DFT results

RPBE on r2SCAN geometries gives Cd migration by the vacancy mechanism in Ta [Im-3m] (on Ta's site, paired with a vacancy of Ta) (remark: the same calculation in r2SCAN missed its lab check on differences between solutes) an activation energy of diffusion with equilibrium vacancies of 3.55 eV and a Q at fixed vacancy concentration of 0.61 eV.
optB86b-vdW on r2SCAN geometries gives vanadium diffusion by exchange with a vacancy in RuSi [Pm-3m, no. 221] (Ru-site species + V_Ru pair, chemical-potential range cut off by elemental precipitation or spontaneous vacancies, stability against other compounds not imposed) (remark: the same calculation in r2SCAN missed its lab check; an upper bound; diffusion in real samples may be far faster) an activation energy for diffusion including vacancy formation in the ruthenium-rich limit of 4.52 eV and an activation energy for diffusion including vacancy formation in the silicon-rich limit of 3.92 eV.
PBEsol on r2SCAN geometries predicts that Li migration by the vacancy mechanism in IrSi [Pnma] (on Si's site, paired with a vacancy of Si, axes b < a < c, rich limits set by the pure elements or spontaneous vacancies, ignoring other compounds) (remark: the same calculation in r2SCAN missed its lab check; diffusion in real samples may be far faster) has an activation energy for diffusion including vacancy formation in the iridium-rich limit of 2.89 eV and an activation energy for diffusion including vacancy formation in the silicon-rich limit of 4.34 eV.
RPBE on r2SCAN geometries predicts that tin diffusion by exchange with a vacancy in Ta2AlC [P63/mmc, no. 194] (substituting for Al, as a complex with a vacant Al site) (remark: the same calculation in r2SCAN missed its lab check; diffusion in real samples may be far faster) has a Q with thermal equilibrium vacancies (relative to bulk Al) of 3.07 eV.
optB86b-vdW on r2SCAN geometries predicts that titanium diffusion by exchange with a vacancy in Ni2Si [Pnma, no. 62] (Ni-substitutional, in a pair with V_Ni, axes chosen so that c > a > b, rich limits at Δμi = 0 or zero vacancy formation energy, whichever is reached first, without other compounds) (remark: the same calculation in r2SCAN missed its lab check; diffusion in real samples may be far faster) has an activation energy for diffusion including vacancy formation in the nickel-rich limit of 2.57 eV and an activation energy for diffusion including vacancy formation in the silicon-rich limit of 1.76 eV.
optB86b-vdW on r2SCAN geometries predicts that nickel diffusion by exchange with a vacancy in OsAl [Pm-3m, no. 221] (Os-site species + V_Os pair, chemical-potential range cut off by elemental precipitation or spontaneous vacancies, stability against other compounds not imposed) (remark: the same calculation in r2SCAN missed its lab check; an upper bound; diffusion in real samples may be far faster) has an activation energy for diffusion including vacancy formation in the osmium-rich limit of 4.14 eV and an activation energy for diffusion including vacancy formation in the aluminum-rich limit of 3.40 eV.
optB86b-vdW on r2SCAN geometries gives zirconium diffusion by exchange with a vacancy in NbAl3 [I4/mmm, no. 139] (Al-site species + V_Al pair, chemical-potential range cut off by elemental precipitation or spontaneous vacancies, stability against other compounds not imposed) (remark: the same calculation in r2SCAN missed its lab check; diffusion in real samples may be far faster) an activation energy for diffusion including vacancy formation in the niobium-rich limit of 2.74 eV and an activation energy for diffusion including vacancy formation in the aluminum-rich limit of 3.30 eV.
r²SCAN predicts that iridium diffusion by exchange with a vacancy in ZrC [Fm-3m, no. 225] (Zr-site species + V_Zr pair, chemical-potential range cut off by elemental precipitation or spontaneous vacancies, stability against other compounds not imposed) (remark: this method missed its lab check; a lower path may be missing; diffusion in real samples may be far faster) has an activation energy for diffusion including vacancy formation in the zirconium-rich limit of 10.51 eV and an activation energy for diffusion including vacancy formation in the carbon-rich limit of 9.37 eV.
RPBE on r2SCAN geometries predicts that nickel diffusion by exchange with a vacancy in Mo3Si [Pm-3n, no. 223] (Mo-site species + V_Mo pair, chemical-potential range cut off by elemental precipitation or spontaneous vacancies, stability against other compounds not imposed) (remark: the same calculation in r2SCAN missed its lab check; an upper bound; diffusion in real samples may be far faster) has an activation energy for diffusion including vacancy formation in the molybdenum-rich limit of 3.59 eV and an activation energy for diffusion including vacancy formation in the silicon-rich limit of 3.19 eV.
r²SCAN predicts that bismuth diffusion by exchange with a vacancy in Zr [P63/mmc, no. 194] (substituting for Zr, as a complex with a vacant Zr site) (remark: this method missed its lab check on differences between solutes) has an activation energy of diffusion with equilibrium vacancies of 2.76 eV and a Q at fixed vacancy concentration of 0.47 eV.
RPBE on r2SCAN geometries predicts that zirconium diffusion by exchange with a vacancy in TaN [P-62m, no. 189] (Ta-site species + V_Ta pair, chemical-potential range cut off by elemental precipitation or spontaneous vacancies, stability against other compounds not imposed) (remark: the same calculation in r2SCAN missed its lab check; may not be converged with the cell's size; diffusion in real samples may be far faster) has an activation energy for diffusion including vacancy formation in the tantalum-rich limit of 5.74 eV and an activation energy for diffusion including vacancy formation in the nitrogen-rich limit of 3.78 eV.
PBEsol on r2SCAN geometries gives iridium diffusion by exchange with a vacancy in RhAl [Pm-3m, no. 221] (Ir on an Al site next to an Al vacancy, the lowest-energy complex having Ir shifted to Rh's site, μ limits set by elemental references or spontaneous vacancies, other phases excluded) (remark: the same calculation in r2SCAN missed its lab check; an upper bound; diffusion in real samples may be far faster) an activation energy for diffusion including vacancy formation in the rhodium-rich limit of 2.06 eV and an activation energy for diffusion including vacancy formation in the aluminum-rich limit of 3.99 eV.
PBEsol on r2SCAN geometries gives cadmium diffusion by exchange with a vacancy in Ta2N [P-31m, no. 162] (Ta-site species + V_Ta pair, chemical-potential range cut off by elemental precipitation or spontaneous vacancies, stability against other compounds not imposed) (remark: the same calculation in r2SCAN missed its lab check; diffusion in real samples may be far faster) an activation energy for diffusion including vacancy formation in the tantalum-rich limit of 6.33 eV and an activation energy for diffusion including vacancy formation in the nitrogen-rich limit of 4.75 eV.
PBEsol on r2SCAN geometries predicts that gold diffusion by exchange with a vacancy in RhSi [Pnma, no. 62] (Rh-substitutional, in a pair with V_Rh, axes chosen so that c > a > b, rich limits at Δμi = 0 or zero vacancy formation energy, whichever is reached first, without other compounds) (remark: the same calculation in r2SCAN missed its lab check; an upper bound; diffusion in real samples may be far faster) has an activation energy for diffusion including vacancy formation in the rhodium-rich limit of 5.61 eV and an activation energy for diffusion including vacancy formation in the silicon-rich limit of 3.84 eV.
optB86b-vdW on r2SCAN geometries predicts that iridium diffusion by exchange with a vacancy in MoP [P-6m2, no. 187] (Mo-site species + V_Mo pair, chemical-potential range cut off by elemental precipitation or spontaneous vacancies, stability against other compounds not imposed) (remark: the same calculation in r2SCAN missed its lab check; a structure wasn't relaxed in its final electronic state; a saddle isn't fully relaxed; an upper bound; diffusion in real samples may be far faster) has an activation energy for diffusion including vacancy formation in the molybdenum-rich limit of 5.83 eV and an activation energy for diffusion including vacancy formation in the phosphorus-rich limit of 4.46 eV.
optB86b-vdW on r2SCAN geometries predicts that zirconium diffusion by exchange with a vacancy in Ru2Al3 [I4/mmm, no. 139] (Al-site species + V_Al pair, chemical-potential range cut off by elemental precipitation or spontaneous vacancies, stability against other compounds not imposed) (remark: the same calculation in r2SCAN missed its lab check; a lower, disordered structure isn't counted; an upper bound; diffusion in real samples may be far faster) has an activation energy for diffusion including vacancy formation in the ruthenium-rich limit of 3.16 eV and an activation energy for diffusion including vacancy formation in the aluminum-rich limit of 4.28 eV.
optB86b-vdW on r2SCAN geometries predicts that niobium diffusion by exchange with a vacancy in RuTi [Pm-3m, no. 221] (Ti-site species + V_Ti pair, chemical-potential range cut off by elemental precipitation or spontaneous vacancies, stability against other compounds not imposed) (remark: the same calculation in r2SCAN missed its lab check; diffusion in real samples may be far faster) has an activation energy for diffusion including vacancy formation in the ruthenium-rich limit of 4.71 eV and an activation energy for diffusion including vacancy formation in the titanium-rich limit of 6.24 eV.
RPBE on r2SCAN geometries predicts that calcium diffusion by exchange with a vacancy in NbSi2 [P6222, no. 180] (Si-site species + V_Si pair, chemical-potential range cut off by elemental precipitation or spontaneous vacancies, stability against other compounds not imposed) (remark: the same calculation in r2SCAN missed its lab check; diffusion in real samples may be far faster) has an activation energy for diffusion including vacancy formation in the niobium-rich limit of 1.94 eV and an activation energy for diffusion including vacancy formation in the silicon-rich limit of 2.73 eV.
PBEsol on r2SCAN geometries predicts that Ge migration by the vacancy mechanism in IrO2 [P42/mnm] (on Ir's site, paired with a vacancy of Ir, rich limits set by the pure elements or spontaneous vacancies, ignoring other compounds) (remark: the same calculation in r2SCAN missed its lab check; diffusion in real samples may be far faster) has an activation energy for diffusion including vacancy formation in the iridium-rich limit of 7.69 eV and an activation energy for diffusion including vacancy formation in the oxygen-rich limit of 5.03 eV.
optB86b-vdW on r2SCAN geometries predicts that Ga migration by the vacancy mechanism in VN [P-6m2] (on V's site, paired with a vacancy of V, rich limits set by the pure elements or spontaneous vacancies, ignoring other compounds) (remark: the same calculation in r2SCAN missed its lab check; a structure wasn't relaxed in its final electronic state; diffusion in real samples may be far faster) has an activation energy for diffusion including vacancy formation in the vanadium-rich limit of 6.79 eV and an activation energy for diffusion including vacancy formation in the nitrogen-rich limit of 4.06 eV.
optB86b-vdW on r2SCAN geometries gives cobalt diffusion by exchange with a vacancy in TiSi2 [Cmcm, no. 63] (substituting for Si, with an Si vacancy partner, cell setting a < c < b, rich conditions bounded by the elemental phases or by spontaneous vacancy formation, other compounds neglected) (remark: the same calculation in r2SCAN missed its lab check; diffusion in real samples may be far faster) an activation energy for diffusion including vacancy formation in the titanium-rich limit of 1.37 eV and an activation energy for diffusion including vacancy formation in the silicon-rich limit of 2.21 eV.
optB86b-vdW on r2SCAN geometries gives ruthenium diffusion by exchange with a vacancy in TiSi [Pnma, no. 62] (on the Ti site, paired with a V_Ti, axes b < c < a, rich limits from the pure elements or spontaneous vacancy formation, competing phases ignored) (remark: the same calculation in r2SCAN missed its lab check; diffusion in real samples may be far faster) an activation energy for diffusion including vacancy formation in the titanium-rich limit of 5.99 eV and an activation energy for diffusion including vacancy formation in the silicon-rich limit of 4.44 eV.
optB86b-vdW on r2SCAN geometries gives cobalt diffusion by exchange with a vacancy in Pd2Si [P-62m, no. 189] (Pd-site species + V_Pd pair, chemical-potential range cut off by elemental precipitation or spontaneous vacancies, stability against other compounds not imposed) (remark: the same calculation in r2SCAN missed its lab check; a lower path may be missing; diffusion in real samples may be far faster) an activation energy for diffusion including vacancy formation in the palladium-rich limit of 3.16 eV and an activation energy for diffusion including vacancy formation in the silicon-rich limit of 2.15 eV.
r²SCAN gives palladium diffusion by exchange with a vacancy in Ti2AlN [P63/mmc, no. 194] (substituting for Al, as a complex with a vacant Al site) (remark: this method missed its lab check; diffusion in real samples may be far faster) a Q with thermal equilibrium vacancies (relative to bulk Al) of 4.11 eV.